Compound  Symmetry  Theory  Calculated E_gap [eV]
ordered AlAs0.5P0.5  P-4m2  B3LYP  2.59